[DFT (PBEsol)] Si migration along the hcp Ru (10-12)[1-210] symmetric tilt GB (remark: the same calculation in r2SCAN missed its lab check): migration energy of the Si–vacancy pair on Ru sites along [1-210] = 2.33 eV, migration energy of the Si–vacancy pair on Ru sites along [10-1-1] = 2.87 eV, barrier to silicon migration by an interstitial or interstitialcy mechanism along [1-210] = 0.82 eV